| Compound | Case | Method | Remark | Result |
|---|---|---|---|---|
| aqueous acid–base equilibrium [Zr(C2O4)(OH)2(H2O)3] ⇌ [Zr(C2O4)(OH)3(H2O)]⁻ + H⁺ + H2O | ligand, in any protonation state: oxalate | PBE0-D3(BJ)/SMD//B3LYP-D4 with 12 explicit outer waters | the same calculation in ωB97M-V/SMD missed its lab check; the method's mean absolute error on like measurements is 2.2 log units | pKa (25 °C) 3.1 |
| gas-phase reaction AlH3 → AlH2 + H | - | ωB97M-V//PBE0-D3(BJ) | not checked against measurements | bond dissociation enthalpy at 298 K 359.7 kJ/mol; free energy change ΔG for the reaction at 298 K, 1 bar 324 kJ/mol; free energy change ΔG for the reaction at 500 K, 1 bar 299 kJ/mol; free energy change ΔG for the reaction at 700 K, 1 bar 273 kJ/mol |
| otherwise clean GaAs(001)-c(4×4)α | reaction AsH3(g) + CH3* → AsH2* + CH4(g) (exchange with a surface group; the molecule's H atom bonds to the surface group's C atom, and the rest of the molecule stays on the surface) at a surface Ga atom, a neighbouring As bears H, the dimer is the middle one of its block, 1.28 nm² cell | rev-vdW-DF2//r2SCAN+rVV10 | not checked against measurements | precursor-state adsorption energy before reaction (negative = bound) -0.43 eV; energy of reaction between isolated reactants and isolated products -0.12 eV; energy of reaction from isolated reactants to adsorbed products, before any product desorbs -0.26 eV; product desorption energy 0.14 eV |
| anatase phase of TiO2 | (001) film at 0% biaxial strain, space group I41/amd | LDA | not checked against measurements | deformation energy vs. the unstressed lattice 0.0 meV per formula unit; mean biaxial stress (negative if compressive) 0.0 GPa |
| AlH2Cp adsorbed on Al/Sc-terminated Al3Sc(111) | - | detailed balance with unit sticking on rev-vdW-DF2 | this method missed its lab check on binding energies; some starts fell apart, so it may be short-lived | log10(k_d/s⁻¹) for desorption at 200 °C -0.5; log10(k_d/s⁻¹) for desorption at 300 °C 2.6; log10(k_d/s⁻¹) for desorption at 400 °C 4.8 |
| wurtzite AlN(0001) film sandwiched between O-terminated RuO2(100) electrodes under short-circuit conditions | 8 cation planes thick, rutile RuO2 strained to fit the film, single domain | LDA on r2SCAN+rVV10 geometries | the same calculation in HSE06 missed its lab check; an electrode reconstructed; an interface reacted | φ_Bn at the interface where P points from the electrode into the film 3.25 eV; electron barrier Φ_e at the interface with positive bound polarization charge 1.93 eV; hole SBH at the interface on the tail side of the polarization vector 1.03 eV; depth of the valence-band maximum below the electrode Fermi level (P toward the interface) 2.35 eV |
| bixbyite indium oxide | Mg-on-In substitution next to a missing O atom, in its lowest form at each charge | DD-r2SCAN | not checked against measurements | relaxation volume ΔV_rel of the +2 charge state, Fermi energy at the valence band edge -0.3 Å3; relaxation volume of the defect with charge +2, electron chemical potential at the CBM 11.1 Å3 |
| gaseous CF2 | name: difluorocarbene | ωB97M-V//ωB97X-D3(BJ) | not checked against measurements | vertical detachment energy of the anion 0.75 eV |
| gas-phase reaction Ir(MeCp)(chd) → Ir(MeCp) + chd | chd: 1,3-cyclohexadiene | a collision-limit estimate on ωB97M-V//PBE0-D3(BJ) | not checked against measurements | log10 of an upper bound on the high-pressure rate constant in s⁻¹ at 200 °C -29.1; log10 of an upper bound on the high-pressure rate constant in s⁻¹ at 300 °C -20.3; log10 of an upper bound on the high-pressure rate constant in s⁻¹ at 400 °C -14.2 |
| amorphous multicomponent oxide with In, Ga and Zn cations in a mole ratio of 3:1:2 | Ga atom (bonded to 4 O; 3.82 Å from the defect) at an O vacancy (charge 0; the missing O was bonded to 3 In; nearest metals In at 1.3 Å, In at 1.9 Å, In at 2.6 Å, In at 3.6 Å and Zn at 3.8 Å) | HSE06 on r2SCAN geometries | such values missed their lab check; a learned potential made the glass | ⁷¹Ga quadrupolar coupling constant C_Q 13.5 MHz |
| fragmentation of surface-bound SiH2N(CH3)2 into N(CH3)2 and SiH2 adsorbates on ZrSi2(021) (Si as the terminating layer, unit cell edges c < a < b) | - | optB88-vdW//rev-vdW-DF2 | not checked against measurements | surface reaction energy ΔE, each adsorbate in its own cell -0.53 eV |
| gas-phase BCl3(AsH3) fragmentation yielding BCl3 and AsH3 | - | PBE0-D3(BJ)//ωB97X-D3(BJ) | not checked against measurements | bond strength (BDE, 0 K) 0.05 eV |
| amorphous multicomponent oxide with In, Ga and Zn cations in a mole ratio of 5:1:3 | O atom (bonded to 3 In and 1 Zn; 3.07 Å from the defect) at interstitial H (charge -1; as a hydroxyl; nearest metals In at 2.5 Å, In at 2.6 Å, In at 2.6 Å, In at 2.7 Å and Zn at 3.4 Å) | LAK on r2SCAN geometries | such values missed their lab check; a learned potential made the glass; it may ionize in a larger cell; metals trap two of the electrons, and in HSE06 such forms are almost never as stable as charge +1; includes a lasting rearrangement of the glass | ¹⁷O quadrupolar coupling constant C_Q 1.77 MHz |
| gas-phase reaction HfCl4 + cyclo[NHSiH2NHSiH2] → Hf(cyclo[NSiH2NHSiH2])Cl3 + HCl | second reactant: a molecular model of a silazane ring of two Si; surface modeled: silicon nitride | r2SCAN-D4//ωB97X-D3(BJ) | not checked against measurements; a structure keeps a stray imaginary mode | enthalpy change from reactants to products at 298 K 48.9 kJ/mol |
| amorphous SiO2 with 4.1 OH/nm² | reaction O-H* + RuO4 → O-RuO3(OH)* at a full inhibitor layer of (dimethylamino)trimethylsilane (bound by SiMe3(NMe2) + H* → SiC3H9* + C2H7N; 2.8 per nm²), 1.45 nm² cell | optB88-vdW//r2SCAN+rVV10 | not checked against measurements; one patch of a glass that a learned potential made; the slab has a lower form | ΔE_TS (vs. separated reactants) 1.47 eV; activation barrier relative to the adsorbed state 1.90 eV; change in transition-state energy due to the inhibitor (inhibited − uninhibited, most favorable site on each) 0.94 eV; adsorbed-product state energy with respect to the isolated reactants 1.28 eV |
| fluorite calcium fluoride | As-on-Ca substitution, in the growth that favours it most, with chemical potentials relative to the elements of 0 eV for As and -6.66 eV for Ca | r2SCAN with HSE06 band edges | not checked against measurements | energy of formation for net charge +2 with the electron chemical potential at the VBM -4.29 eV; energy of formation for net charge +1 with the electron chemical potential at the VBM -2.89 eV; energy of formation for net charge 0 with the electron chemical potential at the VBM 2.92 eV; energy of formation for net charge -1 with the electron chemical potential at the VBM 9.22 eV; energy of formation for net charge -2 with the electron chemical potential at the VBM 16.43 eV; E_form (E_F at midgap) 1.83 eV |